Calculated properties

PBEsol on HSE06 geometries predicts that the La–C complex ($\mathrm{La_{Hf}}$–$\mathrm{C_{O}}$) in baddeleyite-type hafnium(IV) oxide (charge -2, spin 1/2, on the O site with 4 Hf at a mean 2.20 Å, about C1 symmetry, nucleus: La with 6 O at 2.25 to 2.46 Å and 1 C at 2.37 Å, part of the defect, 2.37 Å from the atom with the most spin) (remark: the isotropic part lacks core polarization) has a ¹³⁹La isotropic hyperfine coupling constant of 269 MHz and an anisotropic ¹³⁹La hyperfine coupling constant b (A∥ = a + 2b) of 76.7 MHz.
HSE06 on r2SCAN geometries gives an O atom (bonded to 3 Ga; 3.35 Å from the defect) at interstitial H (charge -1; as a hydroxyl; nearest metals Ga at 2.6 Å, Ga at 2.7 Å, Ga at 2.8 Å, Ga at 2.9 Å and Ga at 3.0 Å) in amorphous In-Ga oxide (In:Ga = 1:5) (remark: such values missed their lab check; a learned potential made the glass; metals trap two of the electrons, and in HSE06 such forms are almost never as stable as charge +1; includes a lasting rearrangement of the glass) a ¹⁷O quadrupole coupling constant (C_Q) of 3.71 MHz.
r2SCAN+rVV10 gives a C atom (bonded to 3 H and C; C-C 1.53 Å) of intact adsorbed tBuNH2 on Ir(111), with a quarter layer of O in fcc hollows (2×2) (coverage 0.98 per nm²) an interatomic distance between bonded C and H atoms of 1.09 Å and a height relative to the topmost heavy atom of the surface before adsorption of 3.4 Å.
TASK on r2SCAN geometries gives β-Ga2O3 (C2/m) with Ce on 1.67% of the Ga sites (6.3×10²⁰ cm⁻³) (periodic array of neutral dopants, site beside 6 O, at the undoped r2SCAN lattice, no spin-orbit coupling) (remark: not checked against measurements; dopant states pin the Fermi level, so the carrier count is an estimate) a Fermi level position above the conduction band edge of the undoped host in the rigid-band approximation (RBA) at the same electron count of 0.329 eV and a rigid-band density of states at the Fermi level of the undoped host at the same electron concentration of 7.5e+20 per eV per cm³.
HSE gives the N–B complex ($\mathrm{N_{i}}$–$\mathrm{B_{Al}}$) in wurtzite aluminium nitride (charge 0, spin 1/2, about Cs symmetry, nucleus: Al with 5 N at 1.92 to 2.07 Å, 2.07 Å from the atom with the most spin) (remark: the isotropic part lacks core polarization) a ²⁷Al Fermi contact coupling A$_{iso}$ of -10.2 MHz and an axial part b of the aluminum-27 hyperfine interaction (A∥ = A$_{iso}$ + 2b) of 0.54 MHz.
G0W0@ωB97X-D3(BJ)//ωB97X-D3(BJ) predicts that gaseous CFBrI (name: bromofluoroiodomethyl radical) (remark: not checked against measurements) has a binding energy of the occupied level numbered 13 from the HOMO, degenerate sets counted once of 20.9 eV, a binding energy of the occupied level numbered 14 from the HOMO, degenerate sets counted once of 23.0 eV, a binding energy of the occupied level numbered 15 from the HOMO, degenerate sets counted once of 26.1 eV and a binding energy of the occupied level numbered 16 from the HOMO, degenerate sets counted once of 39.0 eV.
CCSD(T)//ωB97X-D3(BJ) gives the gas-phase ion-pair formation e⁻ + ZnMe2(SMe2) → ZnMe(SMe2)⁺ + CH3⁻ + e⁻ (remark: not checked against measurements) a thermochemical reaction threshold ΔE(0 K) of 8.13 eV.
r2SCAN+rVV10 predicts that the reaction N-H* + Ga(NMe2)3 → N-Ga(NMe2)2* + HNMe2 (first ligand exchange) on β-Si$_3$N$_4$(0001) slab with 6.0 NH$_2$ and 6.0 NH surface sites per nm² (1.50 nm² surface cell) (remark: this method missed its lab check on barriers) has a ΔE‡ relative to the adsorbed reactants of 0.60 eV, a ΔE‡ relative to separated reactants of -0.63 eV, a reverse energy barrier from the product state before desorption of 1.04 eV and an effective activation barrier E$_{eff}$ (maximum height of any state above any preceding state, desorption included) of 1.25 eV.
PBEsol on rescaled r2SCAN geometries predicts that the bound F–vacancy pair, with the vacancy on the W site, in tungsten monocarbide [P$\bar{6}$m2] (fluorine with 2 W and 6 C in its coordination shell) (remark: not checked against measurements) has a binding energy E$_b$ between the vacancy and the F interstitial (zero-point vibrations omitted, positive if binding is favourable) of 3.72 eV and a F–vacancy binding energy (relative to interstitial F, positive for attraction, with r2SCAN ZPE correction) of 3.76 eV.
rev-vdW-DF2 gives adsorbed H atom on the (10$\bar{1}$5) surface of Ru precovered with 2.4 C6H5C2H5 per nm² (1.69 nm² cell, PhEt: ethylbenzene) (remark: this method missed its lab check on clean surfaces; the clean surface's cell may differ in width) a change in adsorbate binding energy from the clean surface (positive = weakened, negative = strengthened) of -0.03 eV.
rev-vdW-DF2 predicts that Cu substituting for one Ti atom at a depth of 0.2 Å in Si/Ti-terminated Ti$_5$Si$_3$(0001) (remark: this method missed its lab check on pure metals) has a substitution energy of Cu for Ti relative to bulk Cu and bulk Ti of 0.61 eV and a segregation energy ΔE$_{seg}$ referenced to a like site 5.1 Å beneath the surface (negative values favour this site) of -1.28 eV.
optB88-vdW//rev-vdW-DF2 gives the decomposition of surface-bound MoOF$_4$ to surface-bound MoOF$_3$ and F on Mo(110) with 10.7 coadsorbed O atoms per nm² (1.12 nm² surface supercell) (remark: the same calculation in rev-vdW-DF2 missed its lab check on clean surfaces' barriers; the layer rearranges into a higher form than its reference, and a lower one may exist; an adsorbed state may be short-lived; the layer has a lower arrangement that the search missed) a barrier height from the adsorbed reactant to the transition state of 0.35 eV.